Computed values

Calculations on Sc2Pd3Al3 (P-4m2) with PBE yield a density of states within about 0.2 eV of the Fermi level of 0.732 states/eV per atom.
Calculations on Hf2Nb2VN5 (I4/mmm) with PBEsol (remark: doubtful: the cells may be in different spin or electronic states, so their differences needn't come from the stated change) yield a density of states within about 0.2 eV of the Fermi level of 0.452 states/eV per atom.
With PBE+D3(BJ), we obtain for Ga4Sb3As (P-43m) a density of states within about 0.2 eV of the Fermi level of 0.020 states/eV per atom.
Calculations on cubic Mn3 Ni1 (Pm-3m, #221) with PBEsol (remark: not the ground state) yield a density of states within about 0.2 eV of the Fermi level of 1.403 states/eV per atom and a largest spin moment on one atom of 0.000 μB.
With LDA, we obtain for tetragonal Cu1 Ga1 N2 Rb1 (P-4m2, #115) (under uniaxial strain of +3% in the [001] direction, other dimensions fixed) a density of states within about 0.2 eV of the Fermi level of 0.777 states/eV per atom and an energy relative to the unstrained cell of 3.489 meV/atom.
Calculations on tetragonal Ca1 Mn1 S3 (I4/m, #87) with PBE yield a density of states within about 0.2 eV of the Fermi level of 0.222 states/eV per atom, a spin polarisation near the Fermi level of -54.69 % and a largest spin moment on one atom of 2.970 μB.
Calculations on rhombohedral Cr1 O3 V1 (R3, #146) with PBE yield a density of states within about 0.2 eV of the Fermi level of 0.722 states/eV per atom, a spin polarisation near the Fermi level of 24.40 % and a largest spin moment on one atom of 2.165 μB.
With r2SCAN, we obtain for rhombohedral Mo1 Se6 Ta3 (R3, #146) (remark: doubtful: the average over energy may be far from the value at the Fermi level itself, and can even change the other way) a density of states within about 0.2 eV of the Fermi level of 0.599 states/eV per atom.
Calculations on rhombohedral Hg1 Te2 Zn1 (R-3m, #166) (in the unit cell of CdZnTe₂) with PBE yield a density of states within about 0.2 eV of the Fermi level of 0.587 states/eV per atom and a mean Fermi velocity of 6.121 10⁵ m/s.
With LDA, we obtain for tetragonal Au1 H2 Zn1 (P4/mmm, #123) a density of states within about 0.2 eV of the Fermi level of 0.140 states/eV per atom.
Calculations on orthorhombic Mo1 S4 Sn1 (Cmmm, #65) (in the unit cell of VSnS₄) with PBEsol yield a density of states within about 0.2 eV of the Fermi level of 0.543 states/eV per atom, a spin polarisation near the Fermi level of 4.38 % and a largest spin moment on one atom of 0.675 μB.
With LDA, we obtain for orthorhombic Ag1 Mo1 (Cmmm, #65) (uniaxial strain ε = +1% along [001]) a density of states within about 0.2 eV of the Fermi level of 0.728 states/eV per atom, an energy relative to the unstrained cell of 0.229 meV/atom and a uniaxial stress, positive in tension of 1.242 GPa.